Calculated properties

We ran r2SCAN on SrCuSF [#129] and found that its ε(0) is 12.5.
When Ca$_{2}$LaP$_{2}$ [#166] is calculated with TM (remark: doubtful: it includes the strain energy of another functional's geometry), the E$_{f}$ is -1.13 eV/atom.
When ordered LiGaS$_{1.5}$Se$_{0.5}$ [#5] is calculated with PET-OMat-S+D3(BJ) (machine-learned potential), the K$_{0}$ is 47 GPa.
When GaTaO$_{4}$ [#216] is calculated with optB86b-vdW, the E$_{f}$ is -2.42 eV/atom.